Crystal, Case, Method, "Open-circuit LA velocity along c, vL^D [km s⁻¹]"
wurtzite AlN with In on 33.3% of the cation sites, "stress-free, one quasi-random Al32In16N48 cell", DFT-r2SCAN, 8.45
"(In, Y)-codoped w-AlN with In on 4.17% and Y on 4.17% of cation sites", "zero stress, one Al₄₄In₂Y₂N₄₈ special quasirandom structure (SQS)", r²SCAN+rVV10, 10.22